Ho₃Rh₃Ga₈ (space group Immm, No. 71); DFT-r2SCAN; electron occupation of the 4p subshell per gallium atom 2.2; Ga 4p-band center vs. EF (occupied states) -3.36 eV
LaCdNpO₆ (space group P3̄1c, No. 163); DFT-r2SCAN; electron occupation of the 5d subshell per lanthanum atom 1.0; occupied La 5d band center relative to the valence band maximum -2.43 eV; electron occupation of the 4f subshell per lanthanum atom 0.2; occupied La 4f band center relative to the valence band maximum -1.45 eV; electron occupation of the 4d subshell per cadmium atom 9.9; occupied Cd 4d band center relative to the valence band maximum -6.36 eV
Rb₂PtF₈ (space group C2/m, No. 12); DFT-r2SCAN; electron occupation of the 4p subshell per rubidium atom 6.0; occupied Rb 4p band center relative to the valence band maximum -7.18 eV; electron occupation of the 5d subshell per platinum atom 7.0; occupied Pt 5d band center relative to the valence band maximum -4.37 eV; electron occupation of the 2p subshell per fluorine atom 5.5; occupied F 2p band center relative to the valence band maximum -2.51 eV
HfZr₂InB (space group P4/mmm, No. 123); DFT-r2SCAN; electron occupation of the 5p subshell per indium atom 2.6; In 5p-band center vs. EF (occupied states) -2.12 eV; electron occupation of the 2p subshell per boron atom 2.6; B 2p-band center vs. EF (occupied states) -2.49 eV
L12 Pt₃Ga (space group Pm3̄m, No. 221); DFT-r2SCAN; electron occupation of the 5d subshell per platinum atom 8.9; Pt 5d-band center vs. EF (occupied states) -3.43 eV; electron occupation of the 4s subshell per gallium atom 1.3; Ga 4s-band center vs. EF (occupied states) -6.59 eV; electron occupation of the 4p subshell per gallium atom 2.1; Ga 4p-band center vs. EF (occupied states) -4.92 eV
CsHg2S2Br (space group Pmmn); r2SCAN+rVV10; electron occupation of the 5p subshell per cesium atom 6.0; occupied Cs 5p band center relative to the valence band maximum -7.42 eV; electron occupation of the 5d subshell per mercury atom 9.9; occupied Hg 5d band center relative to the valence band maximum -6.34 eV; electron occupation of the 3p subshell per sulfur atom 4.9; electron occupation of the 4p subshell per bromine atom 5.8
Ag₂CuCl₆ (space group P2₁/c, No. 14); r2SCAN+U+rVV10; electron occupation of the 4d subshell per silver atom 9.5; Ag 4d-band center vs. EF (occupied states) -3.48 eV; electron occupation of the 3d subshell per copper atom 9.3; Cu 3d-band center vs. EF (occupied states) -3.85 eV; electron occupation of the 3p subshell per chlorine atom 5.5; Cl 3p-band center vs. EF (occupied states) -2.64 eV
Sc₄Sb₂PSe (space group P2/m, No. 10); DFT-r2SCAN; electron occupation of the 3d subshell per scandium atom 1.8; Sc 3d-band center vs. EF (occupied states) -2.86 eV; electron occupation of the 5s subshell per antimony atom 1.6; Sb 5s-band center vs. EF (occupied states) -9.70 eV; electron occupation of the 5p subshell per antimony atom 4.0; Sb 5p-band center vs. EF (occupied states) -2.79 eV
Ba₂LaSbO₆ (space group R3̄, No. 148); DFT-r2SCAN; electron occupation of the 5s subshell per antimony atom 0.7; occupied Sb 5s band center relative to the valence band maximum -6.76 eV; electron occupation of the 5p subshell per antimony atom 1.1; occupied Sb 5p band center relative to the valence band maximum -3.62 eV; electron occupation of the 2p subshell per oxygen atom 5.1; occupied O 2p band center relative to the valence band maximum -1.41 eV
Ba2LaIn2Bi4 (space group C2/m); r2SCAN+rVV10; electron occupation of the 5p subshell per barium atom 6.0; Ba 5p-band center vs. EF (occupied states) -14.70 eV; electron occupation of the 5d subshell per lanthanum atom 2.0; electron occupation of the 4f subshell per lanthanum atom 0.2; La 4f-band center vs. EF (occupied states) -1.46 eV; electron occupation of the 5s subshell per indium atom 1.3
La₂Co₃Ru (space group Cm, No. 8); DFT-r2SCAN; electron occupation of the 4d subshell per ruthenium atom 7.4; Ru 4d-band center vs. EF (occupied states) -2.30 eV
La₂NiAu₃Al₄ (space group P4̄m2, No. 115); DFT-r2SCAN; electron occupation of the 5d subshell per lanthanum atom 2.2; La 5d-band center vs. EF (occupied states) -2.34 eV; electron occupation of the 4f subshell per lanthanum atom 0.2; La 4f-band center vs. EF (occupied states) -1.89 eV; electron occupation of the 3d subshell per nickel atom 8.9; Ni 3d-band center vs. EF (occupied states) -1.63 eV